Formula, Space group, Functional, Worst-axis ρ0λ [×10⁻¹⁶ Ω m²]
Ca2AgAu2, Immm, r2SCAN, 20.4
La2MgPd3Sn4, P-4m2, r2SCAN, 31.5
LaSiBi, Cmcm, r2SCAN+rVV10, 37.4
Mg4InGa2, P1, r2SCAN, 26.4